* a-SiBCN containing 8 at.% H (Si28B24N54C8H10 cell), reaction Si-C + CH3OH → Si-OCH3 + H-C of one molecule with one Si-C bond, single bond of length 1.82 Å chosen for a low saddle-point energy, nearest neighbours 3 N and 1 C for the attacked Si, 1 B and 2 Si for the leaving C, angles to the bond at the latter 106° and 133°: PBE0-D3(BJ) on r²SCAN+rVV10 geometries (remark: the glass is a bond-switching model; this glass's gap and easiest reactions may be those of defects; the attacked bond doesn't fully break) calculated Γ-point band gap of the cell at the transition state 4.12 eV, calculated band gap E_g of the simulation cell (Γ point, product) 4.21 eV
* amorphous sp²-bonded BN, reaction B-N + HBr → B-Br + H-N of one molecule with one B-N bond, at one 1.46 Å bond picked as typical, with the attacked B bonded to 3 N, and the leaving N to 3 B at angles of 121° and 129° to the bond: PBE0-D3(BJ) on r²SCAN+rVV10 geometries (remark: the glass is a bond-switching model) calculated zone-center band gap of the bare supercell before adding the molecule 4.21 eV
* vitreous As2Se3, reaction As-Se + H2 → As-H + H-Se of one molecule with one As-Se bond, for one 2.67 Å As–Se bond chosen for its low-energy transition state, attacked As coordinated by 3 Se, leaving Se by 2 As, As–Se–As angle 108°: PBE0-D3(BJ) on r²SCAN+rVV10 geometries (remark: a learned potential made the glass) calculated zone-center band gap of the bare supercell before adding the molecule 2.72 eV, calculated cell bandgap at the Γ point with the molecule adjacent, prior to reaction 2.71 eV, calculated Γ-point band gap of the cell at the transition state 2.61 eV, calculated band gap E_g of the simulation cell (Γ point, product) 2.72 eV
* amorphous C96H54 (a-C:H, [H] = 36 at.%), reaction C=C + NH3 → C(NH2)-CH of one molecule with one C=C bond, at one 1.34 Å bond picked as typical, with the attacked C bonded to 1 H and 2 C, and the double bond's other C to 3 C at angles of 117° and 126° to the bond: PBE0-D3(BJ) on r²SCAN+rVV10 geometries (remark: the glass is a bond-switching model) calculated zone-center band gap of the bare supercell before adding the molecule 3.67 eV, calculated cell bandgap at the Γ point with the molecule adjacent, prior to reaction 3.78 eV, calculated Γ-point band gap of the cell at the transition state 2.55 eV, calculated band gap E_g of the simulation cell (Γ point, product) 3.81 eV
* amorphous Ga2O3, reaction Ga-O + NH3 → Ga-NH2 + H-O of one molecule with one Ga-O bond, at one 1.78 Å bond picked for a low transition state, with the attacked Ga bonded to 4 O, and the leaving O to 2 Ga at an angle of 140° to the bond: PBE0-D3(BJ) on r²SCAN+rVV10 geometries (remark: a learned potential made the glass) calculated zone-center band gap of the bare supercell before adding the molecule 4.38 eV, calculated cell bandgap at the Γ point with the molecule adjacent, prior to reaction 4.45 eV
* vitreous ZrSiO4, reaction Zr-O + NH3 → Zr-NH2 + H-O of one molecule with one Zr-O bond, one typical site with d(Zr–O) = 2.24 Å, CN(attacked Zr) = 6 O, CN(leaving O) = 1 Si + 2 Zr, angles at O = 106° and 129° to this bond: PBE0-D3(BJ) on r²SCAN+rVV10 geometries (remark: a learned potential made the glass) calculated zone-center band gap of the bare supercell before adding the molecule 6.17 eV, calculated cell bandgap at the Γ point with the molecule adjacent, prior to reaction 6.15 eV
* vitreous Zn2SiO4, reaction Zn-O + HF → Zn-F + H-O of one molecule with one Zn-O bond, single 2.01 Å bond chosen for low E_TS, 4 O around the attacked Zn, 1 Si and 3 Zn around the leaving O, whose other bonds make 106°, 112° and 113° with this one: PBE0-D3(BJ) on r²SCAN+rVV10 geometries (remark: a learned potential made the glass; the molecule falls apart with no barrier) calculated band gap E_g of the simulation cell (Γ point, product) 5.07 eV
* a-SiOCN containing 11 at.% H (Si40O40N18C10H14 cell), reaction Si-O + HBr → Si-Br + H-O of one molecule with one Si-O bond, at a single typical bond 1.61 Å long, where the attacked Si has 2 Si–O, 1 Si–N and 1 Si–C bonds and the leaving O has 2 O–Si bonds 152° apart: r²SCAN+rVV10 (remark: the glass is a bond-switching model) calculated zone-center band gap of the bare supercell before adding the molecule 4.34 eV, calculated cell bandgap at the Γ point with the molecule adjacent, prior to reaction 4.34 eV
* borosilicate glass with four B to 15 Si (modelled as Si30B8O72), reaction Si-O + NH3 → Si-NH2 + H-O of one molecule with one Si-O bond, at one 1.61 Å bond picked as typical, with the attacked Si bonded to 4 O, and the leaving O to 2 Si at an angle of 153° to the bond: PBE0-D3(BJ) on r²SCAN+rVV10 geometries (remark: the glass is a bond-switching model) calculated zone-center band gap of the bare supercell before adding the molecule 8.25 eV, calculated cell bandgap at the Γ point with the molecule adjacent, prior to reaction 7.92 eV, calculated Γ-point band gap of the cell at the transition state 7.51 eV, calculated band gap E_g of the simulation cell (Γ point, product) 7.52 eV
* vitreous HfSiO4, reaction Hf-O + H2S → Hf-SH + H-O of one molecule with one Hf-O bond, attack at the Hf of one HfO6 unit, 1.97 Å bond picked for low final-state energy, leaving O shared by 2 Hf with a bridging angle of 107°: PBE0-D3(BJ) on r²SCAN+rVV10 geometries (remark: a learned potential made the glass; the attacked bond doesn't fully break) calculated Γ-point band gap of the cell at the transition state 6.13 eV, calculated band gap E_g of the simulation cell (Γ point, product) 6.01 eV
* organosilicate glass (SiCOH) with CH2 as a quarter of its bridges (modelled as Si32C16O48H32), reaction Si-C + CH3OH → Si-OCH3 + H-C of one molecule with one Si-C bond, at one 1.86 Å bond picked for a low transition state, with the attacked Si bonded to 3 O and 1 C, and the leaving C to 2 H and 2 Si at angles of 110°, 110° and 112° to the bond: PBE0-D3(BJ) on r²SCAN+rVV10 geometries (remark: the glass is a bond-switching model) calculated zone-center band gap of the bare supercell before adding the molecule 7.13 eV, calculated cell bandgap at the Γ point with the molecule adjacent, prior to reaction 6.97 eV, calculated Γ-point band gap of the cell at the transition state 6.94 eV, calculated band gap E_g of the simulation cell (Γ point, product) 7.17 eV